Computed values

With ωB97M-V/C-PCM//B3LYP-D4, we obtain for the wet-etch step in which aqueous F⁻ breaks the Si-Br bond of SiH(SiH3)2-Br (a model cluster for silicon previously etched with a halogen) (3 additional explicit H₂O, etchant at 1 mol L⁻¹, associative reaction path) (remark: this method missed its lab check; no saddle was found, so a constrained structure stands in for it) a free energy of the Si–F bond-forming transition state TS1 relative to the isolated reactants at 25 °C of 38.5 kJ/mol and a ΔG_TS2 relative to the free reactants (Si-Br breaking, T = 25 °C) of -32.5 kJ/mol. With PBE0-D3(BJ)/SMD//B3LYP-D4, we obtain for the HF-mediated hydrolysis of the Si–F bond on halogen-etched silicon in aqueous media (cluster model: SiH2(SiH3)–F) (3 additional explicit H₂O, etchant at 1 mol L⁻¹, associative reaction path) (remark: this method missed its lab check; no saddle was found, so a constrained structure stands in for it) a free energy of the Si–O bond-forming transition state TS1 relative to the isolated reactants at 25 °C of 39.4 kJ/mol. With DLPNO-CCSD(T)/CBS//B3LYP-D4 plus ωB97M-V/SMD solvation, we obtain for Si–O bond cleavage by aqueous HF2⁻ at SiF2-O in the SiF2O(SiH2O) ring (a cluster model of strained SiO2) (3 additional explicit H₂O, etchant at 1 mol L⁻¹, associative reaction path) (remark: this method missed its lab check; no saddle was found, so a constrained structure stands in for it) a free energy of the Si–O bond-forming transition state TS1 relative to the isolated reactants at 25 °C of 31.0 kJ/mol. With PBE0-D3(BJ)/SMD//B3LYP-D4, we obtain for Ge-Ge bond oxidation by HO2⁻ in water (Ge cluster model GeHF2-GeH3) (3 additional explicit water molecules, 1 M etchant, stepwise oxidation) (remark: this method missed its lab check; no saddle was found, so a constrained structure stands in for it; in ωB97M-V/SMD it lies below a neighboring minimum, so is no barrier from that side) a free energy of the Ge–O bond-forming transition state TS1 relative to the isolated reactants at 25 °C of 21.0 kJ/mol. Calculations on Si-H bond cleavage in Si(OSiH3)3-H (cluster model of Si native oxide) by aqueous NH2O⁻ (3 additional explicit H₂O, etchant at 1 mol L⁻¹, associative reaction path) with LC-ωPBE-D3(BJ)/SMD//B3LYP-D4 (remark: this method missed its lab check; in ωB97M-V/SMD it lies below a neighboring minimum, so is no barrier from that side) yield a free energy of the Si–O bond-forming transition state TS1 relative to the isolated reactants at 25 °C of 33.0 kJ/mol. Calculations on Si–N bond cleavage in Si(NHSiH3)2(NH2)-NHSiH3 (silicon nitride cluster model) via acid hydrolysis with aqueous H3O⁺ (3 additional explicit H₂O, etchant at 1 mol L⁻¹, associative reaction path) with ωB97M-V/SMD//B3LYP-D4 (remark: this method missed its lab check; no saddle was found, so a constrained structure stands in for it) yield a free energy of the Si–O bond-forming transition state TS1 relative to the isolated reactants at 25 °C of 15.1 kJ/mol. With ωB97M-V/C-PCM//B3LYP-D4, we obtain for the aqueous oxidation of the Si-Si bond of Si(OH)-Si across the dimer of a nine-atom cage cut from Si(100) and capped with H (a cluster model of silicon) by peracetic acid (3 additional explicit water molecules, 1 M etchant, stepwise oxidation) (remark: this method missed its lab check; in ωB97M-V/SMD it lies below a neighboring minimum, so is no barrier from that side) a G(TS1) − G(separated reactants) for Si–O bond formation with H transfer at 25 °C of 87.6 kJ/mol. With LC-ωPBE-D3(BJ)/SMD//B3LYP-D4, we obtain for the aqueous cleavage of the Si-P bond of SiH2(OH)-PH2 (a cluster model of phosphorus-doped silicon) by HF2⁻ (3 additional explicit H₂O, etchant at 1 mol L⁻¹, associative reaction path) (remark: this method missed its lab check; no saddle was found, so a constrained structure stands in for it) a free energy of the Si–F bond-forming transition state TS1 relative to the isolated reactants at 25 °C of 48.0 kJ/mol. With ωB97M-V/C-PCM//B3LYP-D4, we obtain for Ge-Ge bond cleavage in GeH(GeH3)F-GeH3 (a cluster model of germanium) by HF2⁻ in aqueous solution (3 additional explicit H₂O, etchant at 1 mol L⁻¹, associative reaction path) (remark: this method missed its lab check; no saddle was found, so a constrained structure stands in for it) a free energy of the Ge–F bond-forming transition state TS1 relative to the isolated reactants at 25 °C of 53.9 kJ/mol and a free energy of the second transition state (Ge–Ge bond breaking) with respect to the isolated reactants at 25 °C of 138.3 kJ/mol. With r²SCAN-D4/SMD//B3LYP-D4, we obtain for the cleavage of the Si–H bond in the SiGe cluster model SiH(GeH3)F-H by aqueous F⁻ (3 additional explicit H₂O, etchant at 1 mol L⁻¹, associative reaction path) (remark: this method missed its lab check; no saddle was found, so a constrained structure stands in for it; in ωB97M-V/SMD it lies below a neighboring minimum, so is no barrier from that side) a free energy of the Si–F bond-forming transition state TS1 relative to the isolated reactants at 25 °C of 29.5 kJ/mol. Calculations on the aqueous oxidation of the Si-C bond of Si(OH)3-CH2SiH3 (a cluster model of SiC or SiCO) by H2O2 (3 additional explicit water molecules, 1 M etchant, stepwise oxidation) with ωB97M-V/C-PCM//B3LYP-D4 (remark: this method missed its lab check; in ωB97M-V/SMD it lies below a neighboring minimum, so is no barrier from that side) yield a Gibbs energy change at 25 °C on going from the separated reactants to transition state 1 (Si-O formation accompanied by 2 H transfers) of 103.3 kJ/mol. Calculations on the aqueous oxidation of the Si-Si bond of SiF3-SiH3 (a cluster model of silicon) by HO2⁻ (3 further explicit waters, etchant at 1 mol/L, multistep oxidation) with ωB97M-V/SMD//B3LYP-D4 (remark: this method missed its lab check; no saddle was found, so a constrained structure stands in for it) yield a free energy of the Si–O bond-forming transition state TS1 relative to the isolated reactants at 25 °C of 27.6 kJ/mol.